DFT results

At the r2SCAN level, an O atom (bonded to 1 In and 2 Ga; 3.43 Å from the defect) at an O vacancy holding two H (charge +2; as one H on metal and a hydroxyl; the missing O was bonded to 2 Ga and 1 Zn; nearest metals Ga at 1.8 Å, Zn at 2.0 Å, Ga at 2.7 Å, Zn at 3.1 Å and Zn at 3.6 Å) in InGaZnO4 in a low-density amorphous state at 5.24 g/cm³ (remark: such values missed their lab check; a learned potential made the glass) shows a ¹⁷O C_Q of 5.63 MHz and a η (EFG) of 0.42.